DFT results

r2SCAN predicts that the W(i) defect in monoclinic hafnium(IV) oxide (space group P21/c, #14) (total spin moment of 1 μB in the +5 charge state and 0 μB in the +4 charge state) (remark: the spin is unsure; an unsure charge correction; the host also self-traps holes; such barriers missed their lab check, and real ones can be far lower) has a ΔEb for hole capture, q = +4 (classical, from potential energy curves along the configuration coordinate) of 0.07 eV and a nonradiative hole capture barrier in the Marcus approximation, charge state +4 before capture of 0.06 eV.
HSE06 gives the B(i) defect in c-boron nitride (total spin moment of 0 μB in the +1 charge state and 1 μB in the 0 charge state, with a metastable structure in the +1 charge state) (remark: the carrier changes its orbital on the way; one vibration describes it poorly; from an extrapolated curve; such barriers missed their lab check, and real ones can be far lower) a ΔEb for hole capture, q = 0 (classical, from potential energy curves along the configuration coordinate) of 0.99 eV.
HISS gives N(i)-In(Ga) in gallium mononitride (total spin moment of 1 μB in the +2 charge state and 2 μB in the +1 charge state) (remark: the pair isn't bound at some charges; from an extrapolated curve; such barriers missed their lab check, and real ones can be far lower) a classical electron capture barrier at charge +2 from the configuration coordinate diagram of 0.88 eV.
r2SCAN gives the Mg(Sn) defect in rutile tin(IV) oxide (total spin moment of 3 μB in the +1 charge state and 2 μB in the 0 charge state) (remark: the same atoms are lower as another defect; the spin is unsure; a lower electronic state was found; one charge would lose its carrier to a band; from an extrapolated curve; such barriers missed their lab check, and real ones can be far lower) a classical electron capture barrier at charge +1 from the configuration coordinate diagram of 2.39 eV, a Marcus barrier for electron capture in charge state +1 of 2.06 eV, a ΔEb for hole capture, q = 0 (classical, from potential energy curves along the configuration coordinate) of 0.29 eV and a nonradiative hole capture barrier in the Marcus approximation, charge state 0 before capture of 0.29 eV.